Simulation summary

1. TaTi₅ (space group No. 189): PET-OMat-S (machine-learned potential) lowest optical phonon at the zone centre (negative if imaginary) 70.03 cm⁻¹
2. Co₈Sc₃Zr (space group No. 160), V_{Co}[0] defect (site 2 of 4), 36-atom host supercell, chemical potentials taken from the elemental phases: DFT (PBEsol) formation energy 2.20 eV
3. CaMnNiP₂ (space group No. 119), V_{Ca}[0] defect, 25-atom host supercell, chemical potentials taken from the elemental phases: DFT (PBEsol) formation energy 2.89 eV
4. ordered Ga₀.₂Al₀.₈P₀.₂As₀.₈ (010) surface (space group No. 44), slab thickness = 10.0 Å: DFT (PBEsol) ionization energy 5.33 eV